Relaxed structures from a DFT study of interstitial C at the prismatic ⟨a⟩ edge dislocation in Co (P63/mmc)

They can include metastable forms and reference structures, such as a clean host or a free molecule. Learned potentials proposed many of the starting structures, and made any amorphous part.

The defect in the dipole's cell (CCo648, net moment 1070.7 μB), relaxed in RPBE with the first 426 atoms held:
649
Lattice="34.2018 0 0 1.196 26.1624 0 0 0 8.156" pbc="T T T"
Co 30.947 1.248 0.001
Co 17.907 1.325 0.001
Co 15.282 1.448 0.001
Co 33.582 1.363 0.001
Co 2.027 1.491 0.001
Co 4.681 1.609 0.001
Co 12.645 1.569 0.001
Co 7.336 1.68 0.001
Co 10.004 1.654 0.001
Co 21.863 3.33 0.001
Co 24.433 3.286 0.001
Co 27.003 3.29 0.001
Co 29.584 3.343 0.001
Co 19.279 3.416 0.001
Co 32.184 3.433 0.001
Co 0.604 3.548 0.001
Co 16.681 3.523 0.001
Co 14.055 3.643 0.001
Co 3.256 3.677 0.001
Co 5.948 3.788 0.001
Co 8.689 3.794 0.001
Co 11.393 3.764 0.001
Co 20.625 5.539 0.001
Co 23.17 5.476 0.001
Co 25.712 5.454 0
Co 28.258 5.478 0
Co 30.814 5.542 0
Co 18.069 5.632 0.001
Co 33.387 5.639 0
Co 15.489 5.74 0.001
Co 1.791 5.756 0
Co 4.462 5.893 0
Co 12.86 5.859 0.001
Co 7.307 5.96 0.001
Co 10.089 5.976 0.001
Co 24.451 7.643 0
Co 26.961 7.641 0
Co 21.945 7.691 0.001
Co 29.471 7.686 0
Co 19.448 7.778 0.001
Co 31.973 7.774 0
Co 16.964 7.889 0.001
Co 34.456 7.896 0.001
Co 14.511 8.026 0.001
Co 2.693 8.055 0.001
Co 12.108 8.194 0.001
Co 5.075 8.252 0.001
Co 7.418 8.374 0.002
Co 9.756 8.363 0.001
Co 20.755 9.941 0.001
Co 30.647 9.928 0
Co 33.101 10.05 0.001
Co 18.301 10.056 0.001
Co 1.332 10.203 0.001
Co 15.864 10.191 0.001
Co 13.442 10.341 0.001
Co 3.75 10.373 0.001
Co 6.172 10.517 0.001
Co 11.025 10.488 0.001
Co 8.597 10.565 0.001
Co 17.148 12.363 0.001
Co 34.24 12.359 0.001
Co 2.466 12.515 0.001
Co 14.72 12.501 0.001
Co 4.905 12.645 0.001
Co 12.286 12.629 0.001
Co 7.365 12.718 0.001
Co 9.833 12.71 0.001
Co 1.202 14.665 0.001
Co 15.973 14.668 0.001
Co 3.648 14.791 0.001
Co 13.531 14.785 0.001
Co 6.114 14.875 0.001
Co 8.594 14.902 0.001
Co 11.071 14.87 0.001
Co 2.369 16.935 0.001
Co 14.794 16.94 0.001
Co 4.845 17.024 0.001
Co 12.322 17.026 0.001
Co 7.337 17.072 0.001
Co 9.833 17.072 0.001
Co 3.535 19.158 0.001
Co 6.054 19.223 0.001
Co 8.577 19.248 0.001
Co 11.097 19.229 0.001
Co 13.61 19.169 0.001
Co 2.163 21.256 0.001
Co 4.732 21.344 0.001
Co 14.95 21.284 0.001
Co 7.291 21.399 0.001
Co 9.845 21.406 0.001
Co 12.396 21.365 0.001
Co 34.966 23.315 0.001
Co 3.377 23.429 0.001
Co 16.319 23.366 0.001
Co 5.975 23.517 0.001
Co 11.141 23.542 0.001
Co 13.726 23.47 0.001
Co 8.561 23.56 0.001
Co 1.986 25.481 0.001
Co 15.089 25.548 0.001
Co 4.62 25.599 0.001
Co 12.473 25.646 0.001
Co 7.243 25.683 0.001
Co 9.857 25.705 0.001
Co 16.566 0.744 2.04
Co 32.291 0.679 2.04
Co 0.731 0.806 2.04
Co 3.376 0.924 2.04
Co 13.939 0.867 2.04
Co 6.025 1.021 2.04
Co 8.662 1.047 2.04
Co 11.309 0.97 2.04
Co 28.304 2.644 2.04
Co 20.552 2.698 2.04
Co 30.901 2.732 2.04
Co 17.96 2.802 2.04
Co 33.513 2.845 2.04
Co 15.352 2.922 2.04
Co 1.942 2.969 2.04
Co 12.724 3.042 2.04
Co 4.597 3.087 2.04
Co 10.064 3.137 2.04
Co 7.308 3.195 2.04
Co 21.884 4.802 2.04
Co 24.435 4.759 2.039
Co 26.988 4.764 2.04
Co 29.547 4.817 2.04
Co 19.329 4.884 2.04
Co 32.116 4.905 2.04
Co 0.498 5.011 2.04
Co 16.766 4.986 2.04
Co 3.113 5.12 2.04
Co 14.178 5.092 2.04
Co 5.794 5.2 2.04
Co 8.76 5.176 2.04
Co 11.54 5.184 2.04
Co 23.183 6.936 2.039
Co 25.704 6.915 2.039
Co 28.227 6.94 2.039
Co 20.671 6.998 2.04
Co 30.746 7.003 2.039
Co 18.172 7.089 2.04
Co 33.251 7.098 2.04
Co 1.523 7.213 2.04
Co 15.695 7.195 2.04
Co 3.937 7.349 2.04
Co 13.263 7.314 2.04
Co 10.896 7.438 2.04
Co 6.281 7.463 2.041
Co 8.582 7.479 2.041
Co 21.96 9.141 2.04
Co 24.448 9.093 2.039
Co 26.944 9.091 2.039
Co 29.437 9.137 2.039
Co 19.489 9.227 2.04
Co 31.914 9.225 2.04
Co 17.037 9.339 2.04
Co 34.367 9.346 2.04
Co 2.593 9.495 2.04
Co 14.605 9.47 2.04
Co 12.192 9.616 2.04
Co 5.001 9.655 2.04
Co 9.791 9.741 2.04
Co 7.399 9.761 2.041
Co 18.31 11.501 2.04
Co 33.081 11.494 2.04
Co 1.31 11.644 2.04
Co 15.879 11.634 2.04
Co 3.734 11.798 2.04
Co 13.454 11.774 2.04
Co 6.161 11.919 2.04
Co 11.028 11.897 2.04
Co 8.596 11.958 2.04
Co 17.136 13.806 2.04
Co 34.246 13.8 2.04
Co 14.705 13.942 2.04
Co 2.472 13.952 2.04
Co 4.911 14.076 2.04
Co 7.362 14.142 2.04
Co 9.819 14.136 2.04
Co 12.267 14.062 2.04
Co 1.183 16.109 2.04
Co 15.982 16.112 2.04
Co 3.635 16.233 2.04
Co 13.528 16.227 2.04
Co 6.105 16.314 2.04
Co 8.584 16.34 2.04
Co 11.061 16.309 2.04
Co 2.308 18.386 2.04
Co 14.834 18.39 2.04
Co 4.811 18.475 2.04
Co 7.321 18.523 2.04
Co 9.83 18.522 2.04
Co 12.336 18.475 2.04
Co 3.465 20.619 2.04
Co 13.654 20.628 2.04
Co 6.022 20.685 2.04
Co 8.568 20.71 2.04
Co 11.11 20.689 2.04
Co 2.094 22.727 2.04
Co 4.695 22.818 2.04
Co 12.416 22.836 2.04
Co 14.999 22.752 2.04
Co 7.276 22.873 2.04
Co 9.846 22.879 2.04
Co 16.37 24.843 2.04
Co 34.897 24.797 2.04
Co 3.33 24.912 2.04
Co 5.953 25.005 2.04
Co 8.555 25.049 2.04
Co 11.148 25.03 2.04
Co 13.756 24.95 2.04
Co 30.947 1.248 4.079
Co 17.907 1.325 4.079
Co 15.282 1.448 4.079
Co 33.582 1.363 4.079
Co 2.027 1.491 4.079
Co 4.681 1.609 4.079
Co 12.645 1.569 4.079
Co 7.336 1.68 4.079
Co 10.004 1.654 4.079
Co 21.863 3.33 4.079
Co 24.433 3.286 4.079
Co 27.003 3.29 4.079
Co 29.584 3.343 4.079
Co 19.279 3.416 4.079
Co 32.184 3.433 4.079
Co 0.604 3.548 4.078
Co 16.681 3.523 4.079
Co 14.055 3.643 4.079
Co 3.256 3.677 4.079
Co 5.948 3.788 4.079
Co 8.689 3.794 4.079
Co 11.393 3.764 4.079
Co 20.625 5.539 4.079
Co 23.17 5.476 4.079
Co 25.712 5.454 4.078
Co 28.258 5.478 4.078
Co 30.814 5.542 4.078
Co 18.069 5.632 4.079
Co 33.387 5.639 4.078
Co 15.489 5.74 4.079
Co 1.791 5.756 4.078
Co 4.462 5.893 4.078
Co 12.86 5.859 4.079
Co 7.307 5.96 4.079
Co 10.089 5.976 4.079
Co 24.451 7.643 4.078
Co 26.961 7.641 4.078
Co 21.945 7.691 4.079
Co 29.471 7.686 4.078
Co 19.448 7.778 4.079
Co 31.973 7.774 4.078
Co 16.964 7.889 4.079
Co 34.456 7.897 4.079
Co 14.511 8.026 4.079
Co 2.693 8.055 4.079
Co 12.108 8.194 4.079
Co 5.075 8.252 4.079
Co 7.418 8.374 4.08
Co 9.756 8.363 4.079
Co 20.755 9.941 4.079
Co 30.647 9.928 4.078
Co 33.101 10.05 4.079
Co 18.301 10.056 4.079
Co 1.332 10.203 4.079
Co 15.864 10.191 4.079
Co 13.442 10.341 4.079
Co 3.75 10.373 4.079
Co 6.172 10.517 4.079
Co 11.025 10.488 4.079
Co 8.597 10.565 4.079
Co 17.148 12.363 4.079
Co 34.24 12.359 4.079
Co 2.466 12.515 4.079
Co 14.72 12.501 4.079
Co 4.905 12.645 4.079
Co 12.286 12.629 4.079
Co 7.365 12.718 4.079
Co 9.833 12.71 4.079
Co 1.202 14.665 4.079
Co 15.973 14.668 4.079
Co 3.648 14.791 4.079
Co 13.531 14.785 4.079
Co 6.114 14.875 4.079
Co 8.594 14.902 4.079
Co 11.071 14.87 4.079
Co 2.369 16.935 4.079
Co 14.794 16.94 4.079
Co 4.845 17.024 4.079
Co 12.322 17.026 4.079
Co 7.337 17.072 4.079
Co 9.833 17.072 4.079
Co 3.535 19.158 4.079
Co 6.054 19.223 4.079
Co 8.577 19.248 4.079
Co 11.097 19.229 4.079
Co 13.61 19.169 4.079
Co 2.163 21.256 4.079
Co 4.732 21.344 4.079
Co 14.95 21.284 4.079
Co 7.291 21.399 4.079
Co 9.845 21.406 4.079
Co 12.396 21.365 4.079
Co 34.966 23.315 4.079
Co 3.377 23.429 4.079
Co 16.319 23.366 4.079
Co 5.975 23.517 4.079
Co 11.141 23.542 4.079
Co 13.726 23.47 4.079
Co 8.561 23.56 4.079
Co 1.986 25.481 4.079
Co 15.089 25.548 4.079
Co 4.62 25.599 4.079
Co 12.473 25.646 4.079
Co 7.243 25.683 4.079
Co 9.857 25.705 4.079
Co 16.566 0.744 6.118
Co 32.291 0.679 6.118
Co 0.731 0.806 6.118
Co 3.376 0.924 6.118
Co 13.939 0.867 6.118
Co 6.025 1.021 6.118
Co 8.662 1.047 6.118
Co 11.309 0.97 6.118
Co 28.304 2.644 6.118
Co 20.552 2.698 6.118
Co 30.901 2.732 6.118
Co 17.96 2.802 6.118
Co 33.513 2.845 6.118
Co 15.352 2.922 6.118
Co 1.942 2.969 6.118
Co 12.724 3.042 6.118
Co 4.597 3.087 6.118
Co 10.064 3.137 6.118
Co 7.308 3.195 6.118
Co 21.884 4.802 6.118
Co 24.435 4.759 6.117
Co 26.988 4.764 6.118
Co 29.547 4.817 6.118
Co 19.329 4.884 6.118
Co 32.116 4.905 6.118
Co 0.498 5.011 6.118
Co 16.766 4.986 6.118
Co 3.113 5.12 6.118
Co 14.178 5.092 6.118
Co 5.794 5.2 6.118
Co 8.76 5.176 6.118
Co 11.54 5.184 6.118
Co 23.183 6.936 6.117
Co 25.704 6.915 6.117
Co 28.227 6.94 6.117
Co 20.671 6.998 6.118
Co 30.746 7.003 6.117
Co 18.172 7.089 6.118
Co 33.251 7.098 6.118
Co 1.523 7.213 6.118
Co 15.695 7.195 6.118
Co 3.937 7.349 6.118
Co 13.263 7.314 6.118
Co 10.896 7.438 6.118
Co 6.281 7.463 6.119
Co 8.582 7.479 6.119
Co 21.96 9.141 6.118
Co 24.448 9.093 6.117
Co 26.944 9.091 6.117
Co 29.437 9.137 6.117
Co 19.489 9.227 6.118
Co 31.914 9.225 6.118
Co 17.037 9.339 6.118
Co 34.367 9.346 6.118
Co 2.593 9.495 6.118
Co 14.605 9.47 6.118
Co 12.192 9.616 6.118
Co 5.001 9.655 6.118
Co 9.791 9.741 6.118
Co 7.399 9.761 6.119
Co 18.31 11.501 6.118
Co 33.081 11.494 6.118
Co 1.31 11.644 6.118
Co 15.879 11.634 6.118
Co 3.734 11.798 6.118
Co 13.454 11.774 6.118
Co 6.161 11.919 6.118
Co 11.028 11.897 6.118
Co 8.596 11.958 6.118
Co 17.136 13.806 6.118
Co 34.246 13.8 6.118
Co 14.705 13.942 6.118
Co 2.472 13.952 6.118
Co 4.911 14.076 6.118
Co 7.362 14.142 6.118
Co 9.819 14.136 6.118
Co 12.267 14.062 6.118
Co 1.183 16.109 6.118
Co 15.982 16.112 6.118
Co 3.635 16.233 6.118
Co 13.528 16.227 6.118
Co 6.105 16.314 6.118
Co 8.584 16.34 6.118
Co 11.061 16.309 6.118
Co 2.308 18.386 6.118
Co 14.834 18.39 6.118
Co 4.811 18.475 6.118
Co 7.321 18.523 6.118
Co 9.83 18.522 6.118
Co 12.336 18.475 6.118
Co 3.465 20.619 6.118
Co 13.654 20.628 6.118
Co 6.022 20.685 6.118
Co 8.568 20.71 6.118
Co 11.11 20.689 6.118
Co 2.094 22.727 6.118
Co 4.695 22.818 6.118
Co 12.416 22.836 6.118
Co 14.999 22.752 6.118
Co 7.276 22.873 6.118
Co 9.846 22.879 6.118
Co 16.37 24.843 6.118
Co 34.897 24.797 6.118
Co 3.33 24.912 6.118
Co 5.953 25.005 6.118
Co 8.555 25.049 6.118
Co 11.148 25.03 6.118
Co 13.756 24.95 6.118
Co 23.133 1.132 0.009
Co 25.723 1.109 0.009
Co 20.523 1.219 0.006
Co 28.322 1.154 0.006
Co 17.245 16.829 0.001
Co 34.119 16.812 0
Co 30.357 18.812 0.003
Co 21.008 18.855 0.005
Co 32.767 18.946 0.004
Co 18.579 18.974 0.005
Co 1.033 19.061 0.002
Co 16.106 19.08 0.002
Co 22.702 20.992 0.046
Co 31.191 21.044 0.016
Co 20.085 21.08 0.015
Co 17.508 21.184 0.006
Co 33.789 21.15 0.006
Co 26.979 22.924 0.034
Co 24.19 23.039 0.036
Co 21.538 23.137 0.021
Co 29.71 23.092 0.024
Co 32.348 23.199 0.01
Co 18.918 23.252 0.01
Co 25.62 25.103 0.02
Co 28.251 25.13 0.017
Co 22.965 25.201 0.017
Co 30.912 25.246 0.011
Co 20.332 25.308 0.01
Co 17.707 25.428 0.004
Co 33.552 25.359 0.004
Co 25.444 21.002 0.072
Co 28.574 20.971 0.06
Co 24.497 17.769 1.943
Co 26.884 17.764 1.928
Co 21.808 0.514 2.05
Co 27.032 0.471 2.049
Co 19.19 0.622 2.045
Co 29.658 0.565 2.044
Co 23.139 2.619 2.043
Co 25.717 2.6 2.042
Co 23.212 11.295 2.029
Co 25.689 11.262 2.026
Co 28.169 11.287 2.027
Co 20.751 11.38 2.035
Co 30.635 11.369 2.034
Co 26.919 13.443 2.01
Co 21.993 13.532 2.023
Co 24.449 13.453 2.011
Co 29.379 13.514 2.02
Co 31.818 13.644 2.033
Co 19.561 13.665 2.035
Co 25.685 15.598 1.982
Co 28.114 15.639 1.996
Co 23.25 15.666 2.002
Co 20.835 15.824 2.03
Co 30.536 15.785 2.024
Co 18.415 15.976 2.039
Co 32.953 15.954 2.038
Co 29.22 17.902 2.024
Co 22.157 17.967 2.035
Co 19.761 18.14 2.042
Co 31.597 18.102 2.041
Co 17.313 18.278 2.042
Co 34.032 18.261 2.042
Co 26.961 20.196 2.041
Co 18.782 20.426 2.047
Co 32.498 20.4 2.05
Co 16.207 20.536 2.042
Co 35.097 20.52 2.043
Co 17.595 22.645 2.044
Co 33.678 22.611 2.045
Co 18.993 24.723 2.046
Co 32.255 24.671 2.047
Co 24.422 0.448 2.05
Co 24.198 20.173 2.086
Co 21.401 20.301 2.062
Co 29.843 20.256 2.074
Co 25.59 22.342 2.119
Co 22.877 22.398 2.071
Co 28.346 22.374 2.076
Co 20.217 22.525 2.054
Co 31.033 22.482 2.055
Co 24.275 24.496 2.07
Co 26.942 24.463 2.061
Co 21.63 24.599 2.054
Co 29.603 24.556 2.055
Co 25.692 18.56 3.839
Co 25.688 14.203 4.037
Co 28.125 14.238 4.048
Co 24.48 16.396 4.024
Co 26.891 16.389 4.02
Co 23.365 18.727 4.038
Co 28.011 18.719 3.999
Co 23.133 1.129 4.086
Co 25.722 1.109 4.086
Co 20.526 1.213 4.083
Co 28.323 1.155 4.083
Co 25.699 9.823 4.072
Co 28.177 9.848 4.074
Co 23.222 9.856 4.074
Co 24.464 12.026 4.06
Co 26.921 12.019 4.059
Co 22.014 12.101 4.068
Co 29.373 12.085 4.066
Co 19.578 12.225 4.076
Co 31.811 12.207 4.075
Co 23.25 14.257 4.053
Co 20.827 14.392 4.07
Co 30.551 14.363 4.066
Co 18.403 14.533 4.077
Co 32.974 14.515 4.076
Co 22.084 16.547 4.065
Co 29.284 16.507 4.056
Co 19.673 16.697 4.077
Co 31.693 16.664 4.074
Co 17.244 16.829 4.079
Co 34.119 16.812 4.079
Co 30.357 18.811 4.089
Co 21.003 18.852 4.088
Co 32.766 18.946 4.083
Co 18.577 18.974 4.083
Co 1.033 19.062 4.08
Co 16.106 19.08 4.08
Co 22.706 20.983 4.103
Co 28.529 20.974 4.107
Co 31.186 21.045 4.096
Co 20.086 21.079 4.092
Co 33.788 21.15 4.084
Co 17.508 21.184 4.083
Co 26.972 22.945 4.126
Co 24.233 22.979 4.122
Co 21.544 23.129 4.096
Co 29.703 23.087 4.095
Co 32.346 23.198 4.087
Co 18.919 23.251 4.086
Co 25.619 25.101 4.097
Co 28.252 25.134 4.096
Co 22.976 25.181 4.096
Co 30.911 25.244 4.086
Co 20.335 25.304 4.086
Co 17.708 25.427 4.081
Co 33.551 25.359 4.081
Co 25.583 20.899 4.214
C 25.63 19.392 5.589
Co 24.505 17.822 6.042
Co 26.86 17.84 6.022
Co 21.805 0.522 6.125
Co 24.421 0.456 6.128
Co 27.034 0.48 6.126
Co 19.186 0.626 6.121
Co 29.663 0.57 6.122
Co 23.138 2.622 6.12
Co 25.717 2.603 6.12
Co 23.212 11.298 6.107
Co 25.689 11.264 6.103
Co 28.169 11.29 6.105
Co 20.751 11.381 6.114
Co 30.634 11.37 6.112
Co 21.995 13.536 6.102
Co 24.45 13.459 6.09
Co 26.917 13.45 6.088
Co 29.376 13.52 6.099
Co 31.816 13.647 6.111
Co 19.562 13.667 6.114
Co 25.683 15.617 6.06
Co 23.252 15.681 6.082
Co 28.106 15.66 6.074
Co 20.837 15.828 6.109
Co 30.53 15.791 6.103
Co 18.416 15.977 6.117
Co 32.95 15.955 6.116
Co 29.203 17.924 6.09
Co 22.162 17.986 6.109
Co 19.76 18.142 6.121
Co 31.592 18.103 6.12
Co 17.312 18.278 6.12
Co 34.031 18.26 6.12
Co 21.385 20.319 6.138
Co 29.843 20.279 6.138
Co 18.776 20.428 6.125
Co 32.502 20.401 6.127
Co 16.206 20.536 6.12
Co 35.098 20.519 6.121
Co 22.847 22.438 6.149
Co 20.208 22.533 6.131
Co 31.042 22.491 6.134
Co 17.593 22.647 6.122
Co 33.679 22.611 6.123
Co 24.272 24.514 6.136
Co 26.942 24.485 6.145
Co 21.619 24.614 6.131
Co 29.619 24.577 6.131
Co 18.989 24.726 6.124
Co 32.26 24.675 6.124
Co 24.016 20.228 6.188
Co 25.579 22.392 6.174
Co 28.388 22.429 6.15
Co 27.163 20.282 6.257
Co 25.699 9.825 8.15
Co 24.465 12.029 8.137
Co 26.921 12.022 8.136
Co 22.016 12.104 8.146
Co 29.372 12.086 8.144
Co 25.688 14.209 8.115
Co 28.122 14.247 8.123
Co 23.254 14.267 8.128
Co 20.829 14.394 8.147
Co 30.55 14.363 8.143
Co 24.491 16.424 8.085
Co 26.886 16.409 8.073
Co 29.285 16.508 8.131
Co 22.088 16.552 8.141
Co 23.372 18.728 8.14
Co 25.706 18.699 8.105
Co 28.02 18.702 8.116
Co 28.177 9.849 8.151
Co 23.222 9.857 8.152
Co 19.578 12.226 8.154
Co 31.811 12.207 8.152
Co 18.404 14.534 8.155
Co 32.974 14.515 8.154
Co 19.675 16.698 8.155
Co 31.693 16.664 8.153
